Calculations on solid V(C11H21Si2)2 (C11H21Si2 has SMILES C[Si](C)(C)c1cc[c-]([Si](C)(C)C)c1) (molecular crystal, space group C2/c, 2 formula units per primitive cell) with r2SCAN+rVV10//rev-vdW-DF2 (remark: the same calculation in rev-vdW-DF2 missed its lab check on differences between like compounds; melting and decomposition are ignored) yield a base-10 logarithm of the vapor pressure in Pa at 25 °C of -4.2, a base-10 logarithm of the vapor pressure in Pa at 100 °C of 0.3, a base-10 logarithm of the vapor pressure in Pa at 150 °C of 2.4, a base-10 logarithm of the vapor pressure in Pa at 200 °C of 4.1 and a temperature at which the vapour pressure of the solid reaches 1 Torr of 416 K.
Calculations on solid Ho(O2CtBu)3 (chain structure, space group P63/m, an ordered model of a disordered crystal) with r2SCAN-D4//rev-vdW-DF2 (remark: the same calculation in rev-vdW-DF2 missed its lab check on differences between like compounds; melting and decomposition are ignored; this method overstates metal-organics' vapor pressures, on average over tenfold; the volume may be wrong, to judge by measurements; a very soft mode may overstate the entropy and pressure) yield a base-10 logarithm of the vapor pressure in Pa at 25 °C of -22.1, a base-10 logarithm of the vapor pressure in Pa at 375 °C of 1.0, a base-10 logarithm of the vapor pressure in Pa at 425 °C of 2.4, a base-10 logarithm of the vapor pressure in Pa at 475 °C of 3.7 and a temperature at which the vapour pressure of the solid reaches 1 Torr of 686 K.
With r2SCAN+rVV10//rev-vdW-DF2, we obtain for solid Cr(C9H10S)(CO)3 (C9H10S has SMILES CC1SCc2ccccc21) (molecular crystal structure, sp. gr. P21, primitive cell containing 2 f.u.) (remark: the same calculation in rev-vdW-DF2 missed its lab check on differences between like compounds; melting and decomposition are ignored) a base-10 logarithm of the vapor pressure in Pa at 25 °C of -4.6, a base-10 logarithm of the vapor pressure in Pa at 100 °C of -0.4, a base-10 logarithm of the vapor pressure in Pa at 150 °C of 1.6, a base-10 logarithm of the vapor pressure in Pa at 200 °C of 3.1 and a temperature at which the vapour pressure of the solid reaches 1 Torr of 439 K.
Calculations on solid Ba2(C9H19N4)4 (C9H19N4 has SMILES CC(=CC(C)=NN(C)C)[N-]N(C)C) (molecular crystal, space group P-1, Z = 1 in the primitive cell) with r2SCAN-D4//rev-vdW-DF2 (remark: the same calculation in rev-vdW-DF2 missed its lab check on differences between like compounds; melting and decomposition are ignored; this method overstates metal-organics' vapor pressures, on average over tenfold; a very soft mode may overstate the entropy and pressure) yield a base-10 logarithm of the vapor pressure in Pa at 25 °C of -8.5, a base-10 logarithm of the vapor pressure in Pa at 175 °C of 1.6, a base-10 logarithm of the vapor pressure in Pa at 225 °C of 3.5, a base-10 logarithm of the vapor pressure in Pa at 275 °C of 5.1 and a temperature at which the vapour pressure of the solid reaches 1 Torr of 462 K.
Calculations on solid Al(hfa)3 (molecular crystal, sp. gr. P21/c, Z(primitive) = 4, assumed isotypic with the Cr analogue) with rev-vdW-DF2 (remark: this method missed its lab check on differences between like compounds; melting and decomposition are ignored; this method overstates metal-organics' vapor pressures, on average over tenfold; a very soft mode may overstate the entropy and pressure; this functional's sublimation energies depend on the pseudopotentials) yield a base-10 logarithm of the vapor pressure in Pa at -25 °C of -2.2 and a base-10 logarithm of the vapor pressure in Pa at 25 °C of 1.9.
With PBE0-D4//rev-vdW-DF2, we obtain for the Cr(acac)3 crystal (molecular solid crystallizing in P21/c, primitive cell containing 4 formula units) (remark: the same calculation in rev-vdW-DF2 missed its lab check on differences between like compounds; melting and decomposition are ignored; this method overstates metal-organics' vapor pressures, on average over tenfold) a base-10 logarithm of the vapor pressure in Pa at 100 °C of 2.0, a base-10 logarithm of the vapor pressure in Pa at 150 °C of 4.0 and a base-10 logarithm of the vapor pressure in Pa at 200 °C of 5.6.
Calculations on solid Al(hmds)2(C7H13N)H (C7H13N has SMILES C1CN2CCC1CC2) (molecular crystal, space group P-1, 2 formula units per primitive cell, hypothetical packing copied from the Ga analogue) with r2SCAN-D4//rev-vdW-DF2 (remark: the same calculation in rev-vdW-DF2 missed its lab check on differences between like compounds; melting and decomposition are ignored; this method overstates metal-organics' vapor pressures, on average over tenfold) yield a base-10 logarithm of the vapor pressure in Pa at 25 °C of -5.3, a base-10 logarithm of the vapor pressure in Pa at 200 °C of 2.9, a base-10 logarithm of the vapor pressure in Pa at 250 °C of 4.2, a base-10 logarithm of the vapor pressure in Pa at 300 °C of 5.3 and a temperature at which the vapour pressure of the solid reaches 1 Torr of 449 K.